Simulation summary

Compound; System; Functional; Remark; Result
V_Se in the near-interface region of amorphous Al2O3 on a WSe2 monolayer; 1.5 Å inside the 1L-WSe2 from interface 2, site with 3 bonds to W; TASK; "one site in one model; one charge is only metastable; not converged with the cell's size; the same calculation in HSE06 missed its lab check"; transition level above valence band of monolayer WSe2 (-1/-2) 1.86 eV
interstitial H near the interface of amorphous HfO2 on monolayer WSe2; 0.3 Å into the monolayer WSe2 from interface 2, bonded to 1 O at charge +1, bonded to 1 Se at charge -1; HSE06+D3(BJ); "one site in one model; one charge is only metastable; includes a wider rearrangement of the stack; the defect moves or rebonds away from this site; its depth differs with its charge; this method missed its lab check"; "transition level above valence band of monolayer WSe2 (+1/0) 3.58 eV; transition level below conduction band of monolayer WSe2 (+1/0) -1.83 eV; transition level above valence band of amorphous HfO2 (+1/0) 5.87 eV; transition level below conduction band of amorphous HfO2 (+1/0) -0.31 eV; transition level above valence band of monolayer WSe2 (+1/-1) 2.41 eV; transition level below conduction band of monolayer WSe2 (+1/-1) -0.66 eV"